{"formula": "Ca-Pd-Sn compound CaPd4Sn2", "sg": "I4/mcm", "xc": "PBEsol", "density of states within about 0.4 eV of the Fermi level [states/eV per atom]": 0.395}
{"formula": "RuPt4NiGe4", "sg": "Amm2", "xc": "TM", "density of states within about 0.4 eV of the Fermi level [states/eV per atom]": 0.475}
{"formula": "Ba-Ag-Ga compound Ba4Ag2Ga", "sg": "R-3m", "case": "neutral missing gallium atom, 28-atom supercell", "xc": "OFR2", "density of states within about 0.4 eV of the Fermi level [states/eV per atom]": 0.842}
{"formula": "Ti2CN", "sg": "P-1", "case": "silicon atom occupying a carbon lattice site (site 1 of 2), 1-in-6 replacement", "xc": "HSE06", "density of states within about 0.4 eV of the Fermi level [states/eV per atom]": 0.261}
{"formula": "Nb-Ru-Co compound Nb2RuCo3", "sg": "R-3m", "xc": "PBEsol", "density of states within about 0.4 eV of the Fermi level [states/eV per atom]": 1.453}
{"formula": "Mo-Pt-Ag-Al compound Mo12PtAg2Al", "sg": "P2/m", "xc": "r²SCAN+rVV10", "density of states within about 0.4 eV of the Fermi level [states/eV per atom]": 0.723}
{"formula": "cobalt sulfide (CoS2)", "sg": "Pa-3", "xc": "LDA", "density of states within about 0.4 eV of the Fermi level [states/eV per atom]": 0.661, "spin polarisation near the Fermi level [%]": 12.33, "largest spin moment on one atom [μB]": 0.798, "measured": "ordered moment 0.882 μB (pyrite type, single crystal, for Co, 20 K, unpolarised neutron diffraction)"}
{"formula": "C15 TiCr2", "case": "iron atom occupying a titanium lattice site, 1-in-8 replacement", "xc": "r2SCAN", "density of states within about 0.4 eV of the Fermi level [states/eV per atom]": 0.693, "spin polarisation near the Fermi level [%]": 17.86, "net spin moment of the cell [μB]": 3.789, "largest spin moment on one atom [μB]": 3.009}
{"formula": "niobium sulfide (Nb7S12)", "sg": "C2/m", "xc": "vdW-DF3-opt2", "density of states within about 0.4 eV of the Fermi level [states/eV per atom]": 0.560}
{"formula": "Co-Ag-Cu compound CoAg2Cu", "sg": "Cm", "xc": "PBEsol", "density of states within about 0.4 eV of the Fermi level [states/eV per atom]": 0.733, "spin polarisation near the Fermi level [%]": -60.25, "largest spin moment on one atom [μB]": 1.729}
{"formula": "Ti-W compound TiW7", "sg": "P-4m2", "case": "hafnium atom occupying a tungsten lattice site (site 2 of 3), 1-in-28 replacement", "xc": "HSE06", "density of states within about 0.4 eV of the Fermi level [states/eV per atom]": 0.554}
{"formula": "scandium titanium manganese silicide (Sc2TiMnSi2)", "sg": "P-4m2", "xc": "r2SCAN", "remark": "doubtful", "density of states within about 0.4 eV of the Fermi level [states/eV per atom]": 0.602, "spin polarisation near the Fermi level [%]": -18.17, "largest spin moment on one atom [μB]": 3.162}
{"formula": "NbWSe3Te", "sg": "P3m1", "xc": "HSE12", "density of states within about 0.4 eV of the Fermi level [states/eV per atom]": 0.372}
{"formula": "Mg-In-Sn compound Mg6InSn", "sg": "P4/mmm", "case": "thallium atom occupying an indium lattice site, 1-in-8 replacement", "xc": "HSE06", "remark": "doubtful", "density of states within about 0.4 eV of the Fermi level [states/eV per atom]": 0.387}
{"formula": "Ni-Cu-Al compound NiCu2Al4", "sg": "I4/mmm", "case": "neutral aluminum antisite on the nickel site, 28-atom supercell", "xc": "AM05", "density of states within about 0.4 eV of the Fermi level [states/eV per atom]": 0.265}
{"formula": "Ca-Y-Ag compound CaY3Ag4", "sg": "P4/mmm", "case": "neutral missing calcium atom, 32-atom supercell", "xc": "r²SCAN+SOC", "density of states within about 0.4 eV of the Fermi level [states/eV per atom]": 0.717}